Q: What does MVS give for a neutral Ga-on-Ir antisite in BaIrPtGa2 in P4/nmm (30-atom cell)?
A: The density of electronic states g(E) within roughly 0.4 eV on either side of the Fermi level is 0.444 states/eV per atom.

Q: What does DFT (r2SCAN) give for a neutral La monovacancy (VLa) in LaAl3Si in I4mm, #107 (cell size N_atoms = 25)?
A: The density of electronic states g(E) within roughly 0.4 eV on either side of the Fermi level is 0.421 states/eV per atom.

Task: estimate the hybrid DFT (HSE06) result for Sr2Cu4SnGe3 in P-4m2, #115.
Answer: density of electronic states g(E) within roughly 0.4 eV on either side of the Fermi level 0.338 states/eV per atom

Q: What does SOGGA give for a substitutional Sb impurity at the Sn site (SbSn) in Zr5Sn3 in P6_3/mcm, #193 (substitution level 1/12)?
A: The density of electronic states g(E) within roughly 0.4 eV on either side of the Fermi level is 0.685 states/eV per atom.